{"compound": "T-phase (P4mm) PbZr0.5Ti0.5O3 (001) layer between two grounded Pd (001) contacts", "system": "16 cation planes thick, ending in (Zr,Ti)O2 below and PbO above, ordered alloy, fcc Pd strained to fit the film, single domain, polarized toward the top interface", "method": "RPBE on r2SCAN+rVV10 geometries", "remark": "not checked against measurements; sensitive to the k-mesh; sensitive to spin", "electric field in the film perpendicular to the interfaces (positive in the polarisation direction) [MV/cm]": 0.7}
{"compound": "short-circuited Ru(0001)/Pca2_1-Hf0.5Zr0.5O2(111)/Ru(0001) heterostructure", "system": "6 cation planes thick, ordered alloy, hcp Ru strained to fit the film, abrupt single-domain model, polarization counted from cubic fluorite, with Sr in place of all the outermost cations and 1 O removed for each outermost cation at its top interface, polarized toward the top interface", "method": "LDA on r2SCAN+rVV10 geometries", "remark": "not checked against measurements; rough, as the potential in the film isn't linear", "electric field in the film perpendicular to the interfaces (positive in the polarisation direction) [MV/cm]": 6.5}
{"compound": "short-circuited Mo(110)/Pca2_1-Hf0.5Zr0.5O2(001)/Mo(110) heterostructure", "system": "8 cation layers thick, ordered alloy, bcc Mo strained to match the film, abrupt interfaces, single domain, polarization relative to cubic fluorite, 1/2 extra N per outermost cation at the top interface, P pointing away from that interface", "method": "TASK on r2SCAN+rVV10 geometries", "remark": "not checked against measurements", "electric field in the film perpendicular to the interfaces (positive in the polarisation direction) [MV/cm]": 0.8}
{"compound": "short-circuited Au(111)/Pca2_1-HfO2(001)/Au(111) heterostructure", "system": "single-domain slab with 8 cation planes, fcc gold strained to fit it, atomically abrupt interfaces, polarization measured from the cubic fluorite structure", "method": "r2SCAN+rVV10", "remark": "not checked against measurements; an electrode reconstructed", "electric field in the film perpendicular to the interfaces (positive in the polarisation direction) [MV/cm]": 0.9}
{"compound": "shorted thin-film capacitor of wurtzite-structured Al0.67Sc0.33N(0001) with Ti-terminated TiN(111) as top and bottom electrodes", "system": "film 8 cation planes thick, ordered alloy, zigzag chains of the rarer cation, NaCl-structure TiN coherently strained to the film, abrupt single-domain model, Nb-substituted first metal plane of the top electrode, P toward the top interface", "method": "LDA on r2SCAN+rVV10 geometries", "remark": "not checked against measurements; the electrode is strained by up to 5.6%", "electric field in the film perpendicular to the interfaces (positive in the polarisation direction) [MV/cm]": 4.8}
{"compound": "shorted capacitor of wurtzite Al0.67Sc0.33N (0001) on Pt(111) and under W-ended WN(0001)", "system": "8 cation planes thick, ordered alloy with zigzag chains of the rarer cation, fcc Pt and NiAs-type WN strained to fit the film, abrupt single-domain model, polarized away from the top interface", "method": "TASK on r2SCAN+rVV10 geometries", "remark": "not checked against measurements", "electric field in the film perpendicular to the interfaces (positive in the polarisation direction) [MV/cm]": 9.4}
{"compound": "a shorted capacitor of polar (Pca21) Hf0.5Zr0.5O2 (001) between O-ended RuO2(100) electrodes", "system": "8 cation planes thick, ordered alloy, rutile RuO2 strained to fit the film, abrupt single-domain model, polarization counted from cubic fluorite, with 1/2 N added for each outermost cation at its top interface, polarized away from the top interface", "method": "RPBE on r2SCAN+rVV10 geometries", "remark": "not checked against measurements; sensitive to spin", "electric field in the film perpendicular to the interfaces (positive in the polarisation direction) [MV/cm]": -6.9}
{"compound": "a shorted capacitor of tetragonal (P4mm) PbZr0.5Ti0.5O3 (001) between VN(001) electrodes", "system": "17 cation planes thick, ending in (Zr,Ti)O2, ordered alloy, rock-salt VN strained to fit the film, abrupt single-domain model", "method": "PBEsol on r2SCAN+rVV10 geometries", "remark": "not checked against measurements; sensitive to spin; carriers spilled into the film in r2SCAN+rVV10, so barriers and fields reflect a pinned band edge, not the interface", "electric field in the film perpendicular to the interfaces (positive in the polarisation direction) [MV/cm]": -2.0}